{"formula": "Al", "sg": "Fm-3m, #225", "case": "random distribution of Rh on the Al sublattice, 12.0 per 100 lattice sites", "xc": "DFT-PBEsol", "typical spacing from one rhodium atom to the closest other rhodium atom [Å]": 3.08, "typical interatomic distance from rhodium to the closest aluminum atom [Å]": 2.63, "typical spacing from one aluminum atom to the closest other aluminum atom [Å]": 2.72}